| Compound | Space group | Theory | Calculated band gap [eV] |
|---|---|---|---|
| Sr2YScAg4Zn4 | C2/m, #12 | BLYP | 0.0 |
| mercury lead telluride (Hg4PbTe5) | R-3m, #166 | r2SCAN+SOC | 0.0 |